First-principles data

We ran HISS on an O vacancy near the interface of Al-doped HfO2/SiO2 on Si(001) (0.8 Å into the amorphous SiO2 from interface 2, the first interface of SiO2 with HfO2, total charge 0, reaction: Si-Si + H2 → Si-H + H-Si) (remark: one path at one site in one model; an end point may not be fully relaxed; may include a change elsewhere in the stack; more than one step, with one saddle converged; not checked against measurements) and found that its energy of the transition state relative to the neutral site alone and H2 in the gas is 3.02 eV.